DFT results

According to harmonic transition-state theory on r2SCAN+rVV10//rev-vdW-DF2, the bond-breaking step that turns adsorbed Al(C2H5)F2 into adsorbed Al(C2H5)F plus fluorine adatom on Al/Rh-terminated RhAl(110) (remark: the same calculation in rev-vdW-DF2 missed its lab check on barriers) has a log10 of the forward rate constant in s⁻¹ at 200 °C of 5.9, a log10 of the forward rate constant in s⁻¹ at 300 °C of 7.2, a log10 of the forward rate constant in s⁻¹ at 400 °C of 8.2, a log₁₀(k_−1/s⁻¹), reverse step, per site with θ = 1 for each reacting adsorbate, T = 300 °C of 11.5 and a log10 of the reaction probability per gas-surface collision at 300 °C of 0.0.

At the r2SCAN+rVV10 level, Pt(MeCp)Me3 adsorbed on hydroxylated hexagonal La2O3(0001), with 10.0 OH per nm² (undissociated, 0.83 molecules/nm²) (remark: one of several forms of this termination; the surface is metastable, as it has a lower form) shows a net Bader charge of the adsorbate of -0.02 e and a vacuum level shift upon adsorption of -0.10 eV.

According to DFT (LDA), vacancy-compensated Mg-doped Pca2₁ HfO2, Mg on 9.38% of cation sites and vacancies on 4.69% of O sites (stress-free, one Hf29Mg3O61 SQS, monodomain, 1 = long axis, 3 = polarization direction with fluorite as the nonpolar reference) (remark: not checked against measurements) has a C11 of 336 GPa, a C22 of 380 GPa, a C33 of 379 GPa, a C23 of 128 GPa, a C13 of 123 GPa and a C12 of 154 GPa.

At the B2GP-PLYP-D3(BJ)//ωB97X-D3(BJ) level, the gas-phase dissociative ionization e⁻ + GeH3Ph → GeH3⁺ + Ph + 2 e⁻ (remark: not checked against measurements) shows a thermochemical threshold at 0 K of 11.71 eV.

According to rev-vdW-DF2, an adlayer of Cp on Ru(10-15) (1.69 nm² cell) (remark: not checked against measurements; a forced packing, past saturation) has an average formation energy per adsorbate at a coverage of 4.7 nm⁻², relative to gas-phase CH4 and H2 of 4.84 eV.

According to RPBE-D3//r2SCAN+rVV10, SiH4 on GaN(10-10) with NH2 on all top Ga sites and H on all top N sites, one per site (undissociated, 1.01 molecules/nm²) (remark: not checked against measurements) has a binding energy to the surface (negative if bound) of -0.26 eV.

According to r2SCAN+rVV10, Lu,Nb-codoped polar orthorhombic Hf0.5Zr0.5O2 (Pca2₁) with 12.5% Lu and 12.5% Nb on the cation sites (stress-free, one Hf12Zr12Lu4Nb4O64 SQS, monodomain, 1 = long axis, 3 = polarization direction with fluorite as the nonpolar reference) (remark: not checked against measurements) has a piezoelectric coefficient e33 of -1.61 C m⁻², a piezoelectric coefficient e31 of -2.05 C m⁻², a piezoelectric coefficient e32 of -1.81 C m⁻², a piezoelectric coefficient e15 of -0.31 C m⁻² and a piezoelectric coefficient e24 of 0.76 C m⁻².

According to r2SCAN+rVV10, CoCp2 adsorbed on bare C54-TiSi2(001) (undissociated, 0.64 molecules/nm²) (remark: partly dissociated, with a bond stretched by over 18%; the thin slab distorts; the surface is metastable, as it has a lower form) has a net Bader charge of the adsorbate of -1.49 e, an adsorption-induced work function change of -0.09 eV and an absolute value of the Hirshfeld magnetic moment on the adsorbate of 0.00 Bohr magnetons.

According to scalar-relativistic r2SCAN, a pair of neutral S and Y atoms in vacuum (lowest electronic state found, unrestricted calculation) has a net unpaired electron count at an internuclear distance of 0.5 Å of 1, a net unpaired electron count at an internuclear distance of 0.6 Å of 1, a net unpaired electron count at an internuclear distance of 0.7 Å of 1, a net unpaired electron count at an internuclear distance of 0.8 Å of 1, a net unpaired electron count at an internuclear distance of 0.9 Å of 1 and a net unpaired electron count at an internuclear distance of 1 Å of 3.

At the ωB97M-V//ωB97X-D3(BJ) level, gaseous AlH2(CF3) (name: dihydrido(trifluoromethyl)aluminium) shows an RMS radius of the vertically ionized orbital of 1.8 Å.

According to HSE06 on r2SCAN+rVV10 geometries, a T-phase (P42/nmc) ZrO2 (110) film with 6 layers of metal ions and vacuum on both sides (indexed in a 3.6 × 3.6 × 5.2 Å basis, double-sided NH3 adsorption, 2 per side per 26 Å² cell) (remark: not checked against measurements; it may have no barrier to the lower form; only metastable) has a γ_surf (mean of both faces, relative to the crystal and free NH3 at 0 K) of 1.0 J/m², an E_form from bulk monoclinic P21/c and free molecular NH3 at 0 K of 364.4 meV per cation and an E_ads per NH3 on the clean slab (negative if exothermic) of -0.666 eV.

According to DD-PBE0 on HSE06 geometries, hafnium on the silicon site in beta-trisilicon tetranitride (charge -1, spin 1/2, about Cs symmetry, nucleus: Si with 4 N at 1.72 to 1.74 Å, 4.6 Å from the atom with the most spin) has a spin-up minus spin-down electron count in the atom's Voronoi cell of 0.020 electrons.

At the ωB97M-V/SMD//B3LYP-D4 with no outer waters level, the [HfF(H2O)7]3+ cation in aqueous media (eight-coordinate dodecahedral, singlet spin state) shows an ε_HOMO of -12.964 eV, a LUMO energy (may be a diffuse state) of 0.251 eV, a solvation free energy (continuum model) of -1963.6 kJ mol⁻¹ and a dipole moment μ about the centre of mass of 15.13 D.

According to HSE06//r2SCAN+rVV10, Si(111)-Cl surface with 10.4 nm⁻² of additional adsorbed Cl on top of one Cl per top Si atom (periodic surface cell, 1.15 nm² in area) (remark: a rebuilt layer, which a real surface needn't reach; r2SCAN+rVV10 missed its lab check on level shifts) has an E_HOMO of the slab's top half (vs. vacuum level) of -6.50 eV and a CBM of the slab's upper half vs. vacuum of -4.88 eV.

At the HSE06-D3(BJ)//r2SCAN+rVV10 level, the etch step (*O)3Si(OH) + HCl(g) + H2O(g) → (*O)3SiCl + H2O(g) + H2O(g) (HCl replacing OH, with H2O as the proton's relay) on OH-terminated α-cristobalite SiO2(101) (4.9 single silanols/nm²) (periodic surface cell, 1.63 nm² in area) (remark: r2SCAN+rVV10 missed its lab check on barriers; a higher saddle may lie on the way; the saddle covers only a later part of the step) shows an energy barrier from the adsorbed state of 1.40 eV, an energy of the TS referenced to the separated reactants of 0.05 eV and an effective barrier including desorption, defined as the largest rise from any state to a later state of 1.46 eV.

According to DFT-PBEsol, vacancy-compensated Cd-doped Pca2₁ ZrO2, Cd on 9.38% of cation sites and vacancies on 4.69% of O sites (stress-free, one Zr29Cd3O61 SQS, monodomain, 1 = long axis, 3 = polarization direction with fluorite as the nonpolar reference) (remark: not checked against measurements; the polar phase is strongly distorted) has a C11 of 277 GPa, a C22 of 352 GPa, a C33 of 352 GPa, a C23 of 133 GPa, a C13 of 103 GPa and a C12 of 125 GPa.

According to rev-vdW-DF2, Co(CO) adsorbed on Co/Si-terminated CoSi(100) precovered with 8.5 SiCl per nm² (1.17 nm² cell) (remark: this method missed its lab check on clean surfaces; the layer rearranges into a higher form than its reference, and a lower one may exist; the search may have missed a lower arrangement of the layer) has a ΔE_form (ref. Co(s), CH4(g), H2O(g), H2(g)) of 0.89 eV and an E_ads − E_ads(clean surface), positive if weaker of -0.81 eV.

According to scalar-relativistic ωB97M-V, a pair of neutral Al and Au atoms in vacuum (head-on approach along the lowest potential curve found, at the stated c.m. energy) (remark: not checked against measurements) has a minimum approach distance at an energy of 1000 eV of 0.568 Å and a minimum approach distance at an energy of 3000 eV of 0.3952 Å.

According to transition-state theory on rev-vdW-DF2//r2SCAN+rVV10 (no better than guessing on published processes), the initial uptake of bis(cyclopentadienyl)dimethylhafnium with no inhibitor on bare TiN(100) against amorphous SiO2 terminated by 4.1 OH per nm² (precursor partial pressure 10 Pa) (remark: this method missed its lab check on sticking probabilities; first steps on ideal surfaces, not a film's selectivity; one patch of a glass that a learned potential made; the limits are for a further step that takes 1 s or no time; the slab has a lower form; this approach missed its lab check on selectivity) has a lower limit of log10(uptake rate on TiN(100) / uptake rate on SiO2) at 150 °C of -12.8, a lower limit of log10(uptake rate on TiN(100) / uptake rate on SiO2) at 250 °C of -11.7, a lower limit of log10(uptake rate on TiN(100) / uptake rate on SiO2) at 350 °C of -12.1, an upper bound on log10(r_TiN(100)/r_SiO2) at 150 °C of -8.6, an upper bound on log10(r_TiN(100)/r_SiO2) at 250 °C of -8.0 and an upper bound on log10(r_TiN(100)/r_SiO2) at 350 °C of -7.2.

According to ωB97M-V//ωB97X-D3(BJ), gaseous GaH2(NHMe2) (name: (dimethylamine)dihydridogallium) (remark: not checked against measurements) has an electron affinity (adiabatic, anion in loosely held pieces) of 0.65 eV.

At the B3LYP-D4/C-PCM level, Al–N bond rupture by aqueous HF attack on the [Al(OH)3–NH2]⁻ cluster used to model AlN in alkali (3 additional explicit water molecules, 1 M etchant, pathway in which the metal first binds the incoming group) (remark: this method missed its lab check; the metal has fewer neighbors than in many solids, so may react far more easily than its film; the metal may hold too few waters; ωB97M-V's barriers on metals are below measured ones) shows an increase in Gibbs energy at 25 °C across the pair of points setting the barrier in ωB97M-V of 12.1 kJ mol⁻¹.

According to HSE06 on r2SCAN+rVV10 geometries, Pbcn-phase Hf0.5Zr0.5O2 (in-plane cell vectors of the polar phase's (001) plane scaled by -1% biaxial strain, own orientation of lowest energy, one special quasi-random Hf16Zr16O64 cell) (remark: not checked against measurements) has an energy above the polar Pca2_1 film of 9.4 meV per formula unit.

According to r2SCAN+rVV10, single Mo atom on freestanding 1T-TiS2 monolayer with two S vacancies at nearest sites on opposite faces (relaxed adsorption geometry) has a Q_B(Mo) of 0.64 e, a Hirshfeld spin moment of Mo of 1.20 Bohr magnetons, a total magnetization of 2 Bohr magnetons, a d_min(Mo–S) of 2.34 Å and a d_min(Mo–Ti) of 2.55 Å.

At the r2SCAN with semicore states level, an O atom (bonded to 1 In, 2 Ga and 1 Zn at 1.87 to 2.24 Å) in a-InGaZnO4 obtained at a quenching rate of 3 K ps⁻¹ (defect-free, melt-quenched sample 8) (remark: such values missed their lab check; a learned potential made the glass) shows a nuclear quadrupole coupling constant C_Q of ¹⁷O of -2.06 MHz.

According to r2SCAN+rVV10, a T-phase (P42/nmc) HfO2 (100) film with 8 layers of metal ions and vacuum on both sides (indices referred to a 3.6 × 3.6 × 5.2 Å cell, in-plane lattice parameters optimized, as-cut areas used, clean surfaces) (remark: not checked against measurements; the film left that phase as it relaxed, and what it became depends on the search) has a layer-averaged cation Bader charge (cation layer 1 from the surface, mean of top and bottom) of 2.61 e, a layer-averaged cation Bader charge (cation layer 2 from the surface, mean of top and bottom) of 2.62 e, a layer-averaged cation Bader charge (cation layer 3 from the surface, mean of top and bottom) of 2.63 e and a layer-averaged cation Bader charge (cation layer 4 from the surface, mean of top and bottom) of 2.64 e.

At the r2SCAN+rVV10 level, MgCp2 adsorbed on a free sheet of graphene (undissociated, 0.77 molecules/nm²) shows a distortion energy of the surface on adsorption of 0.00 eV, a ΔE_def of the adsorbate of 0.00 eV, an interaction energy of the deformed adsorbate and surface of -0.46 eV and a nonlocal vdW term of the adsorption energy of -0.34 eV.

According to DFT-r2SCAN, a Ga atom (bonded to 4 O at 1.84 to 1.89 Å) (the higher in coupling of 2 such) in amorphous In-Ga oxide (In:Ga = 1:1) (defect-free, quenched sample 4) (remark: such values missed their lab check; a learned potential made the glass) has a ⁷¹Ga quadrupole coupling C_Q (eQV_zz/h) of 14.2 MHz and an asymmetry parameter of the nuclear quadrupole interaction of 0.77.

According to DFT-r2SCAN, an O atom (of a hydroxyl; neighbours In at 2.14 Å (which has 6 O), In at 2.24 Å (6 O), In at 2.31 Å (5 O); H at 0.971 Å; 0.97 Å from the defect) at interstitial H (charge -1; as a hydroxyl; nearest metals In at 2.4 Å, In at 2.7 Å, In at 2.7 Å, In at 2.8 Å and In at 3.0 Å) in amorphous oxide of In and Ga in the atomic ratio 1:2 (remark: not checked against measurements; a learned potential made the glass; it may ionize in a larger cell; metals trap two of the electrons, and in HSE06 such forms are almost never as stable as charge +1; includes a lasting rearrangement of the glass; without the cell's charged background, about 0.2 eV higher per unit of positive charge; with the core hole its sign may differ) has an O 1s binding energy shift in the initial-state approximation, relative to the O mean in the pristine film of 0.62 eV and an initial-state oxygen 1s core-electron binding energy minus that of the same atom without the defect of 0.65 eV.

According to RPBE//rev-vdW-DF2, *Ta(C2H5)F4 → *TaF4 + *C2H5 on the Al-terminated (110) facet of Al3Ta (remark: the saddle has no imaginary mode on a rigid slab; the saddle is mainly another motion than the bond's breaking) has an intrinsic activation energy of the surface step, from the adsorbed reactant of 0.29 eV.

According to DFT-PBEsol, O-deficient orthorhombic Pca2_1 Hf0.25Zr0.75O2 with uncompensated vacancies on 1.56% of the O sites (no applied stress, one SQS realization with cell contents Zr24Hf8O63) (remark: not checked against measurements) has an average low-frequency dielectric constant at constant strain of 25.3, an ε_∞ (mean) of 5.68, a static dielectric constant along the long a axis at fixed strain of 22.2, a static relative permittivity ε_r along the b axis at constant strain of 27.6 and an ε_33^S (static, polar axis c) of 26.0.

At the DFT-PBEsol level, polar orthorhombic (Pca21) Hf0.5Zr0.5O2 with Mg on 3.12% of the cation sites and compensating vacancies on 1.56% of the O sites ((111) film at +2% biaxial strain, one quasi-random Zr16Hf15MgO63 cell, single domain, axis 1 the long one and 3 along the polarization as counted from fluorite) (remark: not checked against measurements) shows a C44 of 71 GPa, a C55 of 59 GPa and a C66 of 97 GPa.

At the harmonic transition-state theory on RPBE//rev-vdW-DF2 level, the CH3C(C)CCH2* ⟶ CH3CC* + CH2C* dissociation on the mixed Ru/Si-terminated (110) facet of RuSi (CsCl type) shows a log10 of the forward rate constant in s⁻¹ at 200 °C of 2.2, a log10 of the forward rate constant in s⁻¹ at 300 °C of 4.3, a log10 of the forward rate constant in s⁻¹ at 400 °C of 5.8 and a log₁₀(k_−1/s⁻¹), reverse step, per site with θ = 1 for each reacting adsorbate, T = 300 °C of 6.5.